Calculated properties

| Formula | Symmetry | System | Method | Remark | Result | lab value |
|---|---|---|---|---|---|---|
| RuPd2Ni3GeSi2 | Amm2 | - | OFR2 | - | volume 12.5 Å³/atom | - |
| SrHOBr | C2/m | (010)-oriented surface, 6.4 Å film | r²SCAN+D3(BJ) | - | electron affinity 1.29 eV | - |
| MoTa₂N₃ | Pmc2₁ | neutral N vacancy (next to 5 Ta), 24-atom cell | r2SCAN | - | mean outward shift of the defect site's first shell of neighbours -0.034 Å; largest shift of a host atom 0.179 Å | - |
| PdNi₅Co₂ | Pm | - | EAM (force field) | - | volume 11.5 Å³/atom | - |
| ZnSrAsF | P4/nmm | (100)-oriented surface, 6.1 Å film | vdW-DF-C09 | - | computed smallest direct gap 0.877 eV | - |
| ilmenite-type zinc metasilicate | R3̄ | (112̄0)-oriented surface, 4.8 Å film | PBEsol | - | ionization potential 6.96 eV | - |
| ScNiC2 | P4/nmm | (100) surface, 5.0 Å film | r²SCAN+rVV10 | - | computed band gap 0.00 eV | - |
| ditantalum silicide (Ta₂Si) | I4/mcm | Mn dopant on a Si site, 1 in 8 | LAK | doubtful: it includes the strain energy of another functional's geometry | substitution energy 1.86 eV | - |
| ordered Mg₀.₂₅Cd₀.₅Zn₀.₂₅O | P2/m | neutral Cd on the Zn site, 32-atom cell, from the pure elements | N12 | doubtful: it includes the strain energy of another functional's geometry | formation energy 0.91 eV | - |
| AuInO2 | R-3m | neutral In-on-Au antisite, 28-atom cell | vdW-DF-cx | - | density of states within about 0.4 eV of the Fermi level 0.066 states/eV per atom | - |
| CoPd4Ni3 | P3m1 | - | PET-OMat-S (machine-learned potential) | - | lowest optical phonon at the zone centre (negative if imaginary) 37.52 cm⁻¹ | - |
| Sc3CoCu2 | Cmmm | W substituting for Sc (8-fold site), 8.33% W | r2SCAN | - | density of states within about 0.4 eV of the Fermi level 0.635 states/eV per atom; spin polarisation near the Fermi level 5.46 %; net spin moment of the cell 2.054 μB; largest spin moment on one atom 1.166 μB | - |
| barium chromate(VI) (BaCrO₄) | I4₁/amd | - | HSE12 | - | computed smallest direct gap 4.493 eV | BaCrO4 (Pnma): band gap = 2.6 eV |
| CsRbGeCl3Br | Amm2 | - | GAM | doubtful: the cell and its end members may not have kept one structure | energy of mixing from Cs2GeCl3Br and Rb2GeCl3Br in the I4mm structure 1.792 meV/atom | - |
| Ba2As5P | Cm | - | HSE06 | - | shear modulus (Hill average) 22.01 GPa; Young's modulus (Hill average) 55.53 GPa; energy of mixing from BaP3 and BaAs3 in the C2/m structure 5.630 meV/atom; Poisson's ratio (Hill average) 0.262; longitudinal speed of sound in a polycrystal 3.647 km/s; transverse speed of sound in a polycrystal 2.072 km/s | - |
| ZrTiPd2 | - | (110) film, about 13 Å thick (on the ordered crystal's own axes) | v2-sregTM | - | computed band gap 0.00 eV | - |
| AlScGe | - | slab model of the (100) surface, about 8 Å thick (on the ordered crystal's own axes) | r2SCAN | - | density of states within about 0.2 eV of the Fermi level 0.444 states/eV per atom | - |
| Al₈Ni | I4/mmm | neutral Ni on the Al site (next to 11 Al and 1 Ni), 27-atom cell | r2SCAN | - | density of states within about 0.4 eV of the Fermi level 0.417 states/eV per atom | - |
| L12 SnPt₃ | Pm3̄m | Be dopant on a Pt site, 16.7% Be | HSE03 | - | density of states within about 0.4 eV of the Fermi level 0.349 states/eV per atom | - |
| AgCa₂O₆At | R3 | Se dopant on an At site, 1 in 4 | r²SCAN+D3(BJ)-ATM+SOC | doubtful: it includes the strain energy of another functional's geometry | substitution energy -1.69 eV | - |
| NiIrSr₂ | R3m | Rh dopant on an Ir site, 1 in 7 | PBEsol | - | density of states within about 0.4 eV of the Fermi level 1.186 states/eV per atom | - |
| Sn₂Al₃CoLa₃ | P6̄2m | (101̄0)-oriented surface, 12.8 Å film | r2SCAN | - | density of states within about 0.2 eV of the Fermi level 0.600 states/eV per atom | - |
| Bi₂YbO₄I | P4/mmm | neutral I on the Bi site, 32-atom cell, from the pure elements | r2SCAN | doubtful | formation energy 3.24 eV | - |
| BiAgSr | F4̄3m | (110)-oriented surface, 5.0 Å film | TM | - | electron affinity 2.85 eV | - |